crystal, symmetry, system, theory, remark, result
O impurity at the Σ9 (114)[1-10] symmetric tilt grain boundary in face-centered cubic Ir, -, "most stable interstitial site, one solute atom per 1.25 nm²", r2SCAN, this method missed its lab check, segregation energy from a substitutional site in bulk Ir (negative if bound) -1.28 eV
T-phase (P42/nmc) Hf0.5Zr0.5O2 (101) film with 5 layers of metal ions and vacuum on both sides, -, "indexed on a 3.6 × 3.6 × 5.2 Å cell, Hf and Zr in alternate planes, with 4 × (O added as a peroxide) on each face per 45 Å² cell", one-shot HSE06 on r2SCAN+rVV10 orbitals and geometries, not checked against measurements, energy of the crystal that it was cut from relative to the bulk monoclinic (P21/c) phase 125.9 meV per cation
Si(001)-(2×1) slab with the remaining surface sites passivated by hydrogen, -, "band of the symmetric C-H stretch of CH3 bonded to Si (one mode per cell) at the reacting site after the step SiH3CH3(g) → SiH2CH3* + H* (at the two atoms of one dimer (bare Ge and bare Ge)), 2.4 nm² cell", PBEsol, "not checked against measurements; the product may have lower forms; rough, from few k-points", "infrared intensity (per cell, summed over both in-plane directions) 0.8 km/mol"
monoclinic HfO2(-111) hydroxylated to 2.3 bridged and 2.3 terminal OH groups/nm², -, "surface Hf atom (bonded to 6 O, and to N of the adsorbate; 1.8 Å below the adsorbate-free surface's top heavy atom; one of 2 alike) beside reacted Zr(NMe2)4 (split into C6H18N3Zr (on Hf and O) and C2H7N (with H from the slab, with no bond to the surface)), coverage 0.76 per nm²", HSE06 ΔSCF on r2SCAN+rVV10 geometries, "its lab check passed, but had no case like this; other products may be lower; less sure for a transition metal in a compound", core-level Hf 4f7/2 binding-energy shift (relative to the substrate's own line) -0.02 eV
H interstitial at the Σ9 (221)[1-10] symmetric tilt GB of RuAl (CsCl structure), -, 3.75 solute atoms per nm², PBEsol + Landauer transport, the same calculation in r2SCAN missed its lab check on pure metals' clean boundaries; may not be converged, specific resistance added to the clean boundary's 0.097 fΩ m²; specific resistance 0.916 fΩ m²; mean electron reflection probability 55.8 %; Landauer conductance per area 0.6093 ×10¹⁵ S/m²
amorphous Ga-Zn oxide (Ga:Zn = 1:5), -, "O atom (bonded to 1 Ga and 3 Zn; to 1 Ga and 2 Zn without the defect; 2.72 Å from the defect) at an O vacancy holding one H (charge -1; as H on metal; the missing O was bonded to 1 Ga and 2 Zn; nearest metals Zn at 1.8 Å, Zn at 2.1 Å, Zn at 2.7 Å, Zn at 2.7 Å and Ga at 2.9 Å)", LAK on r2SCAN geometries, "such values missed their lab check; a learned potential made the glass; metals trap two of the electrons, and in HSE06 such forms are almost never as stable as charge +1", quadrupole coupling C_Q of ¹⁷O 2.44 MHz
a-Al2O3 with F coverage of 7.2 nm⁻², -, "Cl atom (bonded to Zr; one of 3 alike) of intact adsorbed ZrCl4, coverage 0.90 per nm²", HSE06 ΔSCF on r2SCAN+rVV10 geometries, "its lab check passed, but had no case like this; one small patch, and a learned potential made the glass; the surface is metastable, as it has a lower form; a bond of the surface opens", "core-level Cl 2p3/2 binding energy (from the vacuum level of the adsorbate-free surface, calibrated to one measured line) 204.89 eV"
the reaction CH2NH* → CHNH* + H* on Sc/Si-terminated ScSi(010) (axes c < a < b), -, -, rev-vdW-DF2, this method missed its lab check, activation barrier from the adsorbed reactant 0.73 eV; energy of the transition state relative to the gas-phase reactant -1.02 eV
single Pt-for-Ta substitution 1.3 Å under the terminating Al plane of Al3Ta(110), -, -, BEEF-vdW on rescaled rev-vdW-DF2 geometries, the same calculation in rev-vdW-DF2 missed its lab check on pure metals, "substitution energy (Pt taken from solid Pt, Ta returned to solid Ta) -0.11 eV; segregation energy (from the like site 4.0 Å deep, negative if this site is favored) 0.09 eV"
the reaction CoH(PF3)2* → Co(PF3)2* + H* on Co(0001), -, -, harmonic transition-state theory on RPBE//rev-vdW-DF2, -, log10 of the forward rate constant in s⁻¹ (200 °C) 7.8; log10 of the forward rate constant in s⁻¹ (300 °C) 8.8; log10 of the forward rate constant in s⁻¹ (400 °C) 9.5
a free-standing (110) film of 10 cation layers cut from rock salt (Fm-3m) MgO, -, "in-plane lattice relaxed, with areas as cut, bare", one-shot HSE06 on r2SCAN+rVV10 orbitals and geometries, this method missed its lab check; the k-mesh can miss a band edge, "ionisation energy (from the bulk band edge, mean of both faces) 6.57 eV"
In dangling bond (backed by two As and one O) with Si in place of the In near the interface of HfO2 on In-terminated InAs(001), -, "0.2 Å into the InAs from interface 1, the upper cation-terminated (001) face of InAs against HfO2", HSE06, one site in one model, "net spin moment (charge state +1) 1 μB; length of the Si atom's shortest bond, to O (charge state +1) 1.667 Å; intrinsic atomic orbital (IAO) charge of the Si atom (charge state +1) 0.97 e; largest Hirshfeld spin of one atom, on Si (charge state +1) 0.47 μB"
gaseous IrF3(OH), -, name: trifluoro(hydroxo)iridium, ωB97X-D3(BJ), -, shortest Ir-F distance (center to ligand) 1.835 Å; longest Ir-F distance (center to ligand) 1.850 Å; Ir-O distance 1.859 Å; smallest F-Ir-F angle 90 degrees; largest F-Ir-F angle 179 degrees; smallest F-Ir-O angle 89 degrees
amorphous InGaZnO4 of low density (4.75 g/cm³), -, "In atom (neighbours O at 2.08, 2.09 and 2.16 Å; nearest metal Ga at 3.32 Å; 2.11 Å from the defect) with the most spin in its sphere at an O vacancy (charge +1; the missing O was bonded to 2 In and 1 Zn; nearest metals In at 2.1 Å, Zn at 2.5 Å, In at 2.5 Å, Ga at 3.1 Å and Ga at 3.6 Å)", LAK on r2SCAN geometries, a learned potential made the glass; this form is never the stable one in HSE06, net s spin on the atom (in its PAW sphere) 0.168 electrons; net p spin on the atom (in its PAW sphere) 0.087 electrons; net d spin on the atom (in its PAW sphere) -0.004 electrons
amorphous In-Ga-Zn-O (In:Ga:Zn = 1:1:4), -, "Zn atom (bonded to 5 O; 3.96 Å from the defect) at interstitial H (charge +1; as a hydroxyl; nearest metals In at 2.5 Å, Zn at 2.5 Å, Zn at 2.5 Å, Zn at 2.7 Å and In at 2.8 Å)", r2SCAN, such values missed their lab check; a learned potential made the glass; includes a lasting rearrangement of the glass, quadrupole coupling C_Q of ⁶⁷Zn 15.6 MHz; field-gradient asymmetry η 0.57
gas-phase dissociative electron attachment e⁻ + GaH(NMe3) → GaH⁻ + NMe3, -, -, PBE0-D3(BJ)//ωB97X-D3(BJ), not checked against measurements, thermochemical threshold energy at 0 K 0.41 eV
gas-phase dissociation GaHMe2 → GaMe2 + H, -, -, CCSD(T)//ωB97X-D3(BJ), not checked against measurements, bond dissociation energy at 0 K 3.46 eV
"CF3CHCHC(CF3)O(ads) on Al-terminated CuAl2(001), θ phase", -, -, r2SCAN+rVV10//rev-vdW-DF2, the same calculation in rev-vdW-DF2 missed its lab check on binding energies, harmonic free energy of adsorption at 10 Pa (200 °C) -1.96 eV; harmonic free energy of adsorption at 10 Pa (300 °C) -1.64 eV; harmonic free energy of adsorption at 10 Pa (400 °C) -1.32 eV
"H/Ru(0001) (1 ML, fcc hollow)", -, "C atom (in C4HF6; bonded to 3 F and C) of reacted hexafluorobutadiene (turned into C4HF6 (with H from the slab, on Ru)), coverage 0.99 per nm²", r2SCAN+rVV10, other products may be lower, shortest bond length C-F 1.34 Å; longest bond length C-F 1.35 Å; bond length C-C 1.52 Å; height above the adsorbate-free surface's top heavy atom 3.3 Å
isolated neutral Be–I diatomic system, -, "lowest electronic state found, relative to the separate atoms", scalar-relativistic PBE0, not checked against measurements, interaction energy (1 Å apart) 50.77 eV; interaction energy (1.1 Å apart) 34.42 eV; interaction energy (1.2 Å apart) 22.84 eV; interaction energy (1.3 Å apart) 14.53 eV; interaction energy (1.4 Å apart) 8.616 eV; interaction energy (1.5 Å apart) 4.481 eV
transition state of the gas-phase reaction Al(CH3CH(CH3)O)(CH3)2 + Si(OOH)(OSiH3)3 → Al(OOSi(OSiH3)3)(CH3CH(CH3)O)(CH3) + CH4, -, singlet path; second reactant: a molecular model of a hydroperoxide; surface modeled: silica, ωB97X-D3(BJ), "another of the model's groups binds in the highest saddle, which may lie too low", O-Si Mayer bond order (additional bond between the two reactants) 0.55; total Hirshfeld charge on the first reactant's atoms 0.17 e
the aqueous cleavage of the Si-N bond of SiF3-NH2 (a cluster model of silicon nitride) by HF with H3O⁺, -, "3 further explicit waters, etchant at 1 mol/L, its parts already together, associative path", PBE0-D3(BJ)/SMD//B3LYP-D4, this method missed its lab check, "Gibbs energy of the reactant complex relative to the separated reactants (25 °C) 35.0 kJ/mol; Gibbs energy of the first transition state relative to the separated reactants (Si-F forms and 2 H transfers, 25 °C) 39.8 kJ/mol; Gibbs energy of the first intermediate relative to the separated reactants (adduct, 25 °C) -50.4 kJ/mol; Gibbs energy of the second transition state relative to the separated reactants (Si-O forms, 25 °C) -43.3 kJ/mol; Gibbs energy of the second intermediate relative to the separated reactants (adduct, 25 °C) -60.6 kJ/mol; Gibbs energy of the third transition state relative to the separated reactants (Si-N breaks and 2 H transfers, 25 °C) 15.1 kJ/mol"
dysprosium- and fluorine-doped TiO2 anatase (1 Dy in place of titanium and 1 F in place of oxygen in 8 formula units), -, "lowest arrangement found, stress-free, space group Cm, the ideal anatase cell's axes a ≤ b, single domain at 0 K and fixed strain", r2SCAN+rVV10 with PBEsol's Born charges and ε∞, "this method missed its lab check; the anatase cell is probably only metastable; a very soft mode makes the permittivity uncertain along one axis; functionals disagree over twofold along one direction; the cell is polar, so this may be a frozen ferroelectric's response", mean static permittivity 85.0; static permittivity along a 40.9; static permittivity along b 190; static permittivity along c 23.7
polar orthorhombic ZrO2 (space group 29) with cation-site Cr at 18.8% and compensating O vacancies on 4.69% of the O sublattice, -, "stress-free, one quasi-random Zr26Cr6O61 cell", r2SCAN+rVV10, the polar phase is strongly distorted, volume per cation site 33.13 Å³; mean polar displacement of the anions from their fluorite sites 0.182 Å; net spin moment of the cell (from a start with parallel spins) 18 μB
BHF* → BH* + F* on Mo(110), -, -, rev-vdW-DF2, this method missed its lab check, activation barrier from the adsorbed reactant 1.14 eV
intermediate in the gas-phase ligand metathesis TiF4 + AlI3 → TiF3I + AlFI2, -, "singlet, with both the old and the new bonds", PBE0-D3(BJ)//ωB97X-D3(BJ), not checked against measurements, enthalpy at 298 K relative to the separated reactants -61.4 kJ/mol
TiN(100) (clean surface), -, "reaction WCl5 → WCl4* + Cl* at a full inhibitor layer of butanethiol (bound by BuSH → C4H9S* + ½ H2; 5.6 per nm²), 1.78 nm² cell, gas at 10 Pa", transition-state theory on r2SCAN+rVV10, "not checked against measurements; from a constrained structure, not a true saddle; the inhibitors move aside, over an unknown barrier; the reference layer relaxed to a lower form; the top may be a constrained point on the way into the layer; with estimated vibrations", log10 of the prefactor of the reaction from the adsorbed state in s⁻¹ (400 °C) 11.8; log10 of the rate constant of the reaction from the adsorbed state in s⁻¹ (400 °C) -7.6
4H-SiC, P63mc, "interstitial Fe, net spin 3 μB at charge +1 and 2 μB at charge 0, in a metastable form at charge +1", r2SCAN, such values missed their lab check, emission width at 0 K (electron capture at charge +1) 0.37 eV
"Cl-covered Pd(110) at a coverage of 1.2 Cl atoms/nm², starting from the clean surface", -, 0.86 nm² cell, rev-vdW-DF2//r2SCAN+rVV10, its electronic state is in doubt; r2SCAN+rVV10 missed its lab check on level shifts; r2SCAN+rVV10's magnetism here may be an artefact, work function 5.36 eV; change in work function from the unmodified surface 0.32 eV
gaseous WH2F, -, name: fluorodihydridotungsten, ωB97M-V//ωB97X-D3(BJ), not checked against measurements, vertical ionization energy 8.71 eV; adiabatic ionization energy 8.51 eV; vertical electron affinity 0.54 eV; adiabatic electron affinity 1.00 eV; anion vertical detachment energy 1.69 eV
"attack of HF2⁻, accompanied by NH4⁺, that cleaves the Si–O bond of Si(OSiH3)(OH)2-OSiH3 (a molecular model of SiO2) in water", -, "3 further explicit waters, etchant at 1 mol/L, its parts already together, associative path", ωB97M-V/SMD//B3LYP-D4, this method missed its lab check, "Gibbs energy barrier at 25 °C (largest rise from the reactants or any minimum reached first) 54.7 kJ/mol; log10 of the Eyring rate per bond in s⁻¹ (25 °C, 1 mol/L of preassociated etchant) 3.2"
zinc-blende GaAs, F-43m, "Cu atom occupying a Ga lattice site (Cu_Ga), charge -2", PBEsol, -, distance from Cu to As (the 4 nearest As) 2.34 Å; stretching force constant between Cu and As (the 4 nearest As) 4.9 eV/Å²